Computed values

crystal & symmetry & case & theory & remark & result \\
\hline
TaN (10-10) & P-62m, #189 & ε-phase structure, 18.0 Å slab, with a stepped cut in a cell of 2.91 × 10.40 Å, on one of the slab's two faces, for the Ta atom 1.95 Å below the outermost atom & r2SCAN meta-GGA & r2SCAN probably overstates the clean faces' magnetism; may depend on the slab's thickness & Bader effective charge Q 1.71 e; shortest tantalum-nitrogen distance 2.164 Å \\
PtSi (001) & Pnma, #62 & MnP-type structure, axes b < a < c, 17.9 Å slab, cut between atomic planes 0.98 Å apart, with Si outermost on both sides, reconstructed in a cell of 5.61 × 7.22 Å, on one of the slab's two faces, for the Si atom 0.20 Å below the outermost atom & r2SCAN meta-GGA & in r2SCAN the structure is unstable, or nearly so, even before it's strained & Bader effective charge Q 0.78 e; shortest Si-Pt interatomic distance, lower of 2 distinct values 2.504 Å; nearest-neighbor Si–Pt distance (larger of 2 distinct values) 2.515 Å \\
AlP (100) & F-43m, #216 & 19.2 Å thick slab, stepped cleavage, 5.47 × 5.47 Å surface cell, Al atom 1.46 Å below the topmost atom & r2SCAN meta-GGA & may depend on the slab's thickness & Bader effective charge Q 2.09 e; shortest aluminum-phosphorus distance 2.381 Å \\
SiO2 (001) & P4_2/mnm, #136 & rutile structure, 16.0 Å slab, stepped cleavage, 5.92 Å × 5.92 Å surface cell, Si atom 0.49 Å beneath the topmost atom & r2SCAN meta-GGA & may depend on the slab's thickness & Bader effective charge Q 3.19 e; shortest silicon-oxygen distance 1.619 Å \\
ZnTe & F-43m & (111) surface, 21.2 Å slab, with a stepped cut in a cell of 8.65 × 8.65 Å at 60°, on one of the slab's two faces, for the Te atom 0.08 Å below the outermost atom & r2SCAN meta-GGA & may depend on the slab's thickness & Bader effective charge Q -0.63 e; shortest tellurium-zinc distance 2.676 Å \\
MoP (0001) & P-6m2, #187 & WC-type structure, 15.9 Å slab, cut between atomic planes 1.59 Å apart, with P outermost on one side and Mo on the other, reconstructed in a cell of 6.47 × 6.47 Å at 60°, on the side cut with P outermost, for the P atom 0.01 Å below the outermost atom & r2SCAN meta-GGA & - & Bader effective charge Q -0.39 e; shortest phosphorus-molybdenum distance 2.433 Å \\
P (001) & Cmce, #64 & black-phosphorus-type structure, axes a < c < b, 17.9 Å slab, with a stepped cut in a cell of 3.30 × 10.68 Å, for the P atom 1.02 Å below the outermost atom & r2SCAN+rVV10 & - & Bader effective charge Q -0.02 e; d_min(P-P) 2.253 Å \\
AlAs (111) & F-43m, #216 & 19.7 Å thick slab, stepped cut, 8.03 × 8.03 Å surface cell, γ = 60°, topmost As atom on one of the two faces & r2SCAN meta-GGA & may depend on the slab's thickness & Bader effective charge Q -1.84 e; shortest arsenic-aluminum distance 2.388 Å \\